Q: What does DFT (r2SCAN) give for an O vacancy with added 2 H near the interface of amorphous Al2O3 on amorphous InGa3Zn2O8 (0.4 Å into the amorphous Al2O3 from interface 2) (remark: one site in one model; one charge is only metastable; includes a wider rearrangement of the stack; the same calculation in HSE06 missed its lab check)?
A: The defect level (+2/+1) above E_V of a-InGa3Zn2O8 is 4.59 eV and the defect level (+2/0) above E_V of a-InGa3Zn2O8 is 2.49 eV.

Task: estimate the hybrid DFT (HSE06) result for near-interfacial V_O defect with one S atom added, a-HfO2 on a-InGa3Zn2O8 (a-InGa3Zn2O8 side of interface 1, d = 0.7 Å) (remark: one site in one model; the glass itself may hold the carrier; includes a wider rearrangement of the stack; this method missed its lab check).
Answer: defect level (+4/0) above E_V of a-InGa3Zn2O8 2.38 eV